First-principles data

hydroxylated monoclinic HfO2(-111), with 2.3 terminal OH and 2.3 bridging OH per nm², reaction MoCl5 → MoCl4* + Cl*, 1.31 nm² cell / optB88-vdW//r²SCAN+rVV10 (remark: not checked against measurements; other bonds change too) / energy change of reaction from isolated reactants to adsorbed products: -3.37 eV